Relaxed structures from a DFT study of Sn on Zn's site next to a vacancy of Zn in ZnO (P63mc)

They can include metastable forms and reference structures, such as a clean host or a free molecule. Learned potentials proposed many of the starting structures, and made any amorphous part.

A periodic cell (O150SnZn148), relaxed in HSEsol:
299
Lattice="16.0773 0 0 -8.0386 13.9233 0 0 0 15.5023" pbc="T T T"
Zn -0.055 1.912 0.026
Zn 3.293 1.929 0.026
Zn -1.613 4.646 0.006
Zn 1.607 4.659 0.012
Zn 4.834 4.657 0.009
Zn 3.212 7.427 0.003
Zn 6.422 7.408 0.009
Zn 8.014 10.106 0.026
Zn 4.807 10.201 0.012
Zn 3.208 12.996 0.006
Zn 6.355 13.014 0.026
O -6.458 13.01 1.639
O -4.829 10.182 1.949
O -3.195 13.013 1.949
O 12.872 1.85 1.963
O -0.004 1.85 1.968
O 3.217 1.855 1.968
O 6.436 1.861 1.957
O 9.654 1.855 1.954
O -1.6 4.63 1.97
O 1.608 4.634 1.975
O 4.819 4.639 1.973
O 8.041 4.639 1.962
O 11.259 4.635 1.954
O -3.211 7.414 1.957
O 0.004 7.42 1.964
O 3.218 7.424 1.968
O 6.43 7.429 1.973
O 9.644 7.418 1.957
O -1.603 10.207 1.959
O 1.614 10.209 1.964
O 4.829 10.213 1.975
O 8.04 10.209 1.968
O 0.012 12.996 1.957
O 3.229 12.993 1.97
O 6.434 13 1.968
Zn -4.829 12.07 2.439
Zn 1.61 0.897 2.523
Zn 8.066 12.079 2.523
Zn 4.837 0.929 2.589
Zn 8.044 0.928 2.573
Zn 11.255 0.929 2.583
Zn 14.467 0.929 2.615
Zn 0.004 3.71 2.607
Zn 3.216 3.713 2.605
Zn 6.435 3.713 2.583
Zn 9.65 3.71 2.578
Zn 12.861 3.711 2.583
Zn -1.605 6.493 2.582
Zn 1.609 6.497 2.587
Zn 4.823 6.497 2.593
Zn 8.04 6.493 2.583
Zn 11.256 6.492 2.573
Zn -3.211 9.276 2.57
Zn 0.003 9.28 2.576
Zn 3.216 9.281 2.587
Zn 6.43 9.281 2.605
Zn 9.652 9.269 2.589
Zn -1.6 12.065 2.57
Zn 1.612 12.065 2.582
Zn 4.827 12.064 2.607
O -4.852 12.083 4.43
O 1.607 0.899 4.486
O 4.814 0.929 4.549
O 8.039 0.929 4.536
O 11.258 0.928 4.546
O 6.431 3.712 4.546
O 9.648 3.711 4.542
O 12.863 3.708 4.546
O -1.607 6.492 4.545
O 1.609 6.493 4.55
O 8.039 6.497 4.546
O 11.253 6.496 4.536
O -3.22 9.286 4.533
O 0.004 9.279 4.539
O 3.219 9.282 4.55
O 9.64 9.289 4.549
O -1.614 12.068 4.533
O 1.612 12.068 4.545
O 8.063 12.081 4.486
O 14.482 0.921 4.573
O 0.004 3.695 4.566
O 3.212 3.699 4.564
O 4.825 6.496 4.555
O 6.44 9.291 4.564
O 4.84 12.072 4.566
Zn -4.823 10.242 5.128
Zn -1.608 10.21 5.149
Zn -3.243 12.978 5.128
Zn 0.028 1.836 5.185
Zn 3.196 1.835 5.173
Zn 6.43 1.851 5.161
Zn 9.644 1.855 5.164
Zn 12.864 1.855 5.171
Zn -1.608 4.638 5.169
Zn 1.608 4.641 5.175
Zn 4.825 4.635 5.17
Zn 8.041 4.639 5.165
Zn 11.254 4.643 5.164
Zn -3.218 7.43 5.156
Zn -0.002 7.426 5.165
Zn 3.215 7.425 5.17
Zn 6.436 7.426 5.17
Zn 9.65 7.428 5.161
Zn 1.606 10.211 5.165
Zn 4.823 10.209 5.175
Zn 8.047 10.236 5.173
Zn -6.418 12.987 5.181
Zn -0.006 12.995 5.156
Zn 3.218 12.996 5.169
Zn 6.462 12.981 5.185
O 3.186 1.836 7.143
O 6.426 1.852 7.12
O 9.643 1.856 7.127
O 12.865 1.854 7.134
O -1.607 4.638 7.132
O 1.608 4.641 7.135
O 4.821 4.636 7.132
O 8.037 4.641 7.128
O 11.252 4.643 7.127
O -3.22 7.429 7.115
O -0.002 7.426 7.126
O 3.215 7.426 7.132
O 6.434 7.429 7.132
O 9.647 7.431 7.12
O -4.825 10.24 7.095
O -1.608 10.21 7.106
O 1.606 10.211 7.126
O 4.822 10.209 7.135
O 8.041 10.246 7.143
O -6.431 12.995 7.139
O -3.242 12.981 7.095
O -0.006 12.997 7.115
O 3.218 12.995 7.132
O 0.03 1.836 7.157
O 6.463 12.979 7.157
Zn 4.821 0.909 7.731
Zn 14.471 0.927 7.742
Zn 0.001 3.71 7.743
Zn 3.214 3.702 7.743
Zn 6.432 3.705 7.749
Zn -1.616 6.505 7.745
Zn 4.824 6.496 7.745
Zn 8.046 6.499 7.749
Zn -3.225 9.294 7.728
Zn -0.01 9.287 7.745
Zn 6.439 9.288 7.743
Zn 9.661 9.293 7.731
Zn -1.624 12.068 7.728
Zn 1.597 12.069 7.745
Zn 4.825 12.067 7.743
Zn 1.615 0.893 7.846
Zn 8.032 0.924 7.75
Zn 11.249 0.93 7.75
Zn 9.645 3.713 7.75
Zn 12.857 3.716 7.75
Zn 1.604 6.501 7.75
Zn 11.254 6.504 7.75
Zn 3.21 9.283 7.75
Zn -4.828 12.069 7.804
Zn 8.072 12.077 7.846
O 4.822 0.927 9.682
O 8.033 0.924 9.71
O 11.247 0.93 9.713
O 14.458 0.934 9.71
O -0.002 3.715 9.709
O 3.21 3.713 9.709
O 6.43 3.71 9.71
O 9.646 3.713 9.713
O 12.857 3.717 9.713
O -1.614 6.504 9.706
O 1.604 6.5 9.713
O 4.819 6.499 9.708
O 8.04 6.499 9.71
O 11.254 6.504 9.71
O -3.215 9.292 9.678
O -0.003 9.283 9.705
O 3.211 9.284 9.713
O 6.428 9.286 9.709
O 9.646 9.283 9.682
O -1.616 12.061 9.678
O 1.598 12.068 9.706
O 4.82 12.067 9.709
O 1.609 0.868 9.843
O -4.854 12.084 9.76
O 8.09 12.095 9.843
Zn 6.419 1.844 10.337
Zn -0.018 1.865 10.318
Zn 3.249 1.859 10.322
Zn 9.633 1.855 10.333
Zn 12.846 1.865 10.331
Zn 1.606 4.646 10.326
Zn 4.827 4.641 10.321
Zn 8.036 4.642 10.33
Zn -1.616 4.654 10.323
Zn 11.248 4.653 10.333
Zn -0.009 7.432 10.327
Zn 3.212 7.427 10.327
Zn 6.432 7.422 10.321
Zn 9.651 7.441 10.337
Zn -3.221 7.454 10.336
Zn -1.621 10.217 10.325
Zn 1.597 10.214 10.327
Zn 4.818 10.209 10.326
Zn 8.053 10.18 10.322
Zn -0.028 12.985 10.336
Zn 3.2 12.994 10.323
Zn 6.413 13.006 10.318
Zn -4.816 10.219 10.392
Zn -3.219 12.984 10.392
Zn -6.363 12.955 10.603
O -0.057 1.914 12.289
O 3.234 1.91 12.294
O 6.442 1.896 12.297
O 9.637 1.859 12.298
O 12.843 1.867 12.299
O 8.037 4.642 12.294
O 11.247 4.647 12.298
O -1.623 4.654 12.289
O 1.604 4.652 12.295
O 4.828 4.658 12.288
O -3.201 7.412 12.293
O 0.006 7.424 12.293
O 3.213 7.426 12.294
O 6.418 7.412 12.288
O 9.617 7.396 12.297
O -4.842 10.046 12.263
O -1.591 10.2 12.286
O 1.611 10.205 12.293
O 4.812 10.207 12.295
O 8.001 10.166 12.294
O 0.018 12.989 12.293
O 3.196 13.001 12.289
O 6.352 13.014 12.289
O -3.082 13.092 12.263
Zn 1.594 1.092 12.806
Zn 7.889 11.996 12.806
O -6.578 13.079 12.783
Zn 4.831 0.916 12.902
Zn 8.017 0.915 12.895
Zn 11.236 0.93 12.909
Zn 14.444 0.942 12.906
Zn 6.432 3.726 12.915
Zn 9.641 3.715 12.907
Zn 12.851 3.727 12.909
Zn -0.019 3.767 12.913
Zn 3.227 3.759 12.913
Zn -1.609 6.512 12.91
Zn 1.605 6.509 12.914
Zn 4.815 6.502 12.914
Zn 8.027 6.489 12.915
Zn 11.254 6.522 12.895
Zn 6.396 9.249 12.913
Zn -3.235 9.319 12.894
Zn -0.004 9.284 12.909
Zn 3.204 9.277 12.914
Zn 9.66 9.281 12.902
Zn -1.649 12.064 12.894
Zn 1.594 12.06 12.91
Zn 4.767 12.055 12.913
O 4.824 0.947 14.888
O 8.044 0.927 14.874
O 11.263 0.923 14.88
O 14.484 0.92 14.879
O 1.622 1.012 14.878
O 0.005 3.727 14.881
O 3.215 3.744 14.882
O 6.428 3.723 14.887
O 9.648 3.711 14.878
O 12.87 3.707 14.88
O -1.591 6.484 14.88
O 1.611 6.499 14.882
O 4.816 6.501 14.882
O 8.028 6.494 14.887
O 11.257 6.492 14.874
O -3.173 9.247 14.878
O 0.018 9.271 14.878
O 3.215 9.277 14.882
O 6.404 9.266 14.882
O 9.63 9.271 14.888
O -1.557 12.047 14.878
O 7.973 12.011 14.878
O 1.627 12.058 14.88
O 4.813 12.054 14.881
Sn -6.375 12.962 14.993
O -4.724 12.009 15.076
Zn 6.451 1.865 15.491
Zn 9.649 1.855 15.489
Zn 12.855 1.86 15.5
Zn 8.044 4.637 15.499
Zn 11.256 4.639 15.489
Zn -3.203 7.403 15.49
Zn 0.003 7.426 15.5
Zn 9.648 7.403 15.491
Zn -4.788 10.11 15.469
Zn -1.59 10.2 15.491
Zn 1.609 10.207 15.5
Zn -3.111 13.015 15.469
Zn 0.026 12.995 15.49
